MoO2I2 (C2/c) (at 6 GPa) was studied in vdW-DF-cx, where its average DOS within approximately ±0.2 eV of the Fermi level equals 0.210 states/eV per atom.
Within DFT-HSE06, Sc3Pd2Au (P4/mmm) (on the lattice of Sc3Pd2Ni) is found to have an average DOS within approximately ±0.2 eV of the Fermi level of 0.480 states/eV per atom.
Zr2AsP (R3m) was studied in DFT-HSE06, where its average DOS within approximately ±0.2 eV of the Fermi level equals 0.119 states/eV per atom.
BaRu2SiP (I4mm) was studied in DFT-r2SCAN, where its average DOS within approximately ±0.2 eV of the Fermi level equals 0.409 states/eV per atom, its unscreened plasma energy averaged over polarisation directions equals 3.619 eV, its ħω_p,ab equals 3.365 eV, its ħω_p,c equals 4.079 eV, its ρ0λ averaged over transport directions equals 19.81 10⁻¹⁶ Ω m² and its basal-plane ρλ equals 23.24 10⁻¹⁶ Ω m².
MgYAu2Hg2 (P-3m1) (on the lattice of MgYAu2Zn2) was studied in DFT-PBEsol, where its average DOS within approximately ±0.2 eV of the Fermi level equals 0.423 states/eV per atom.
ZrNi4Ag (F-43m) (+1.2% biaxial strain in the (001) plane) was studied in DFT-PBEsol, where its average DOS within approximately ±0.2 eV of the Fermi level equals 0.701 states/eV per atom, its unscreened plasma energy averaged over polarisation directions equals 3.501 eV, its ħω_p,ab equals 3.466 eV, its ħω_p,c equals 3.568 eV, its ρ0λ averaged over transport directions equals 12.51 10⁻¹⁶ Ω m² and its basal-plane ρλ equals 12.68 10⁻¹⁶ Ω m².
Within rVV10, Lu2PbBr2 (R-3m) is found to have an average DOS within approximately ±0.2 eV of the Fermi level of 0.186 states/eV per atom, a VRH shear modulus G of 13.97 GPa, a Young's modulus (Voigt–Reuss–Hill average) of 35.73 GPa, a c11 of 54.91 GPa, a c12 of 19.31 GPa and a c13 of 16.15 GPa.
Within AM05, RhIrNi2Al4 (Pmm2) is found to have an average DOS within approximately ±0.2 eV of the Fermi level of 0.400 states/eV per atom.
Nb5Fe (P4/mmm) (+0.8% biaxial strain in the (001) plane) was studied in HISS, where its average DOS within approximately ±0.2 eV of the Fermi level equals 0.745 states/eV per atom, its spin polarization P close to the Fermi level equals 11.94 %, its max. atomic spin moment ms equals 2.904 μ_B, its total energy per atom referenced to zero strain equals 1.671 meV/atom and its ⟨σ∥⟩ (tension positive) equals 1.804 GPa.
Ca2Ga3Zn (Cm) was studied in DFT-r2SCAN, where its average DOS within approximately ±0.2 eV of the Fermi level equals 0.303 states/eV per atom, its unscreened plasma energy averaged over polarisation directions equals 3.838 eV and its ρ0λ averaged over transport directions equals 21.44 10⁻¹⁶ Ω m².
ZrGaSi2 (I4/mmm) was studied in DFT-HSE06, where its average DOS within approximately ±0.2 eV of the Fermi level equals 0.469 states/eV per atom and its mean Fermi velocity ⟨vF⟩ equals 5.636 10⁵ m/s.
Within DFT-PBEsol, HfTiCSb (P-6m2) (on the lattice of HfZrCSb) is found to have an average DOS within approximately ±0.2 eV of the Fermi level of 0.628 states/eV per atom.
NaAgCdPbO4 (I-4) was studied in DFT-PBEsol, where its average DOS within approximately ±0.2 eV of the Fermi level equals 0.388 states/eV per atom.
Within DFT (LDA), Ag3CuAu2Sn2 (Amm2) (on the lattice of Ag3CuNi2Sn2) is found to have an average DOS within approximately ±0.2 eV of the Fermi level of 0.243 states/eV per atom.
SrCu2GaSn (Imm2) was studied in DFT-PBEsol, where its average DOS within approximately ±0.2 eV of the Fermi level equals 0.484 states/eV per atom, its VRH shear modulus G equals 31.31 GPa, its Young's modulus (Voigt–Reuss–Hill average) equals 81.75 GPa, its VRH Poisson's ratio equals 0.305, its longitudinal sound velocity vl (polycrystalline) equals 4.071 km/s and its isotropic aggregate VS equals 2.155 km/s.
Within DFT-r2SCAN, In2Ga2PSb3 (R3m) is found to have an average DOS within approximately ±0.2 eV of the Fermi level of 0.023 states/eV per atom.